Simulation summary

optB88-vdW//r2SCAN+rVV10 predicts that the reaction Si-H* + BuSH → Si-SBu* + H2 (BuSH = butanethiol) on Si0.5Ge0.5(100)-(2×1):H (1 H per dimer atom) (1.22 nm² supercell) (remark: not checked against measurements; one random arrangement of the alloy) has a final-state energy with products adsorbed, relative to reactants at infinite separation of -1.00 eV, an overall energy change of reaction from isolated reactants to isolated products of -0.93 eV and a by-product desorption energy of 0.07 eV.
optB88-vdW//rev-vdW-DF2 predicts that the H-transfer step from adsorbed CH2 to the Ru(10-15) surface, CH2* → CH* + H* (remark: not checked against measurements) has a ΔE_rxn (species adsorbed separately) of -0.56 eV.